First-principles data

triclinic IrGeSe in P-1, no. 2, P atom occupying a Se lattice site, 1 out of 12
functional: r2SCAN
lattice constant a: 6.147 Å
lattice constant b: 6.123 Å
lattice constant c: 6.248 Å
mean distance from the doped site to its 4 nearest neighbours: 2.451 Å
change in volume per atom: -0.831 %

monoclinic Hf2PtGa2 in C2/m, no. 12
functional: r2SCAN
lattice constant a: 10.04 Å
lattice constant b: 4.092 Å
lattice constant c: 9.644 Å
density: 12.86 g/cm³
mean distance to the nearest neighbour: 2.622 Å
β of the conventional cell: 115.6 °

Cd2HgSe2Te in Cm, Cl substituting for Se (next to 2 Cd and 2 Hg), 1 in 12
functional: r2SCAN
lattice constant a: 14.68 Å
lattice constant b: 4.517 Å
lattice constant c: 6.302 Å
mean distance from the doped site to its 4 nearest neighbours: 2.986 Å
change in volume per atom: 1.604 %

FeNiZn2 in P4/mmm, Pd substituting for Ni, 1 in 8
functional: r2SCAN
lattice constant a: 2.625 Å
lattice constant c: 7.133 Å
mean distance from the doped site to its 12 nearest neighbours: 2.594 Å
change in volume per atom: 1.413 %

monoclinic Gd2SCl4 in C2/c, no. 15
functional: PBEsol
lattice constant a: 14.88 Å
lattice constant b: 6.294 Å
lattice constant c: 6.900 Å
density: 5.066 g/cm³
mean distance to the nearest neighbour: 2.722 Å
β of the conventional cell: 97.86 °

CoAl2Si2 in C2/m
functional: r2SCAN
lattice constant a: 8.425 Å
lattice constant b: 3.671 Å
lattice constant c: 9.071 Å
density: 4.025 g/cm³
mean distance to the nearest neighbour: 2.347 Å
β of the conventional cell: 96.14 °

La2AgCu3 in Fmmm, Au substituting for Ag, 1 in 6
functional: r2SCAN
lattice constant a: 7.760 Å
lattice constant b: 8.828 Å
lattice constant c: 15.27 Å
mean distance from the doped site to its 3 nearest neighbours: 2.630 Å
change in volume per atom: -0.083 %

rhombohedral Ag2GaAl4 in R-3m, no. 166, Pb atom occupying an Ag lattice site, 1 out of 8
functional: r2SCAN
lattice constant a: 2.955 Å
lattice constant c: 47.12 Å
mean distance from the doped site to its 12 nearest neighbours: 2.969 Å
change in volume per atom: 3.260 %

rhombohedral CaLa2SnO6 in R-3, no. 148, Nb atom occupying a Sn lattice site, 1 out of 4
functional: r2SCAN
lattice constant a: 5.973 Å
lattice constant c: 14.05 Å
mean distance from the doped site to its 6 nearest neighbours: 2.052 Å
change in volume per atom: -0.469 %

tetragonal TiIrCo6 in P4/mmm, no. 123
functional: PBEsol
lattice constant a: 3.524 Å
lattice constant c: 7.115 Å

monoclinic Ca3Cu3Zn8 in C2/m, no. 12, Ni atom occupying a Zn lattice site (5-fold site), 1 out of 16
functional: r2SCAN
lattice constant a: 13.19 Å
lattice constant b: 9.067 Å
lattice constant c: 4.261 Å
mean distance from the doped site to its 5 nearest neighbours: 2.525 Å
change in volume per atom: -1.321 %

L10 VIr in P4/mmm, no. 123, Ru atom occupying a vanadium lattice site, 1 out of 16
functional: r2SCAN
lattice constant a: 2.734 Å
lattice constant c: 3.658 Å
mean distance from the doped site to its 12 nearest neighbours: 2.657 Å
change in volume per atom: 0.212 %